DFT results

According to HSE06 ΔSCF on r²SCAN+rVV10 geometries, a surface N atom (bonded to 4 Si; 1.9 Å below the adsorbate-free surface's top heavy atom) beside intact adsorbed aniline on bare (10-10) face of beta-Si3N4 (areal coverage of 0.76 per square nanometer) (remark: its lab check passed, but had no case like this; at best metastable, as a reacted form is lower; a bond of the surface opens) has a N 1s core ionization energy (relative to the vacuum level of the surface with no adsorbate, calibrated using one experimental peak) of 404.30 eV and a N 1s chemical shift referenced to the substrate's own N 1s line of 0.71 eV. According to r2SCAN, a Ga atom (bonded to 4 O; 3.19 Å from the defect) at an O vacancy holding one H (charge -1; as H on metal; the missing O was bonded to 1 In, 1 Ga and 1 Zn; nearest metals Ga at 1.6 Å, In at 1.9 Å, Zn at 1.9 Å, Ga at 3.2 Å and In at 3.5 Å) in amorphous InGaZnO4 (cooled at 3 K/ps) (remark: not checked against measurements; a learned potential made the glass; metals trap two of the electrons, and in HSE06 such forms are almost never as stable as charge +1; includes a lasting rearrangement of the glass; without the cell's charged background, about 0.2 eV higher per unit of positive charge; with the core hole its sign may differ) has an initial-state gallium 1s core-electron binding energy minus its mean value in the film without defects of 0.11 eV and a Ga 1s BE shift (initial state only, same atom, defective minus pristine) of -0.04 eV.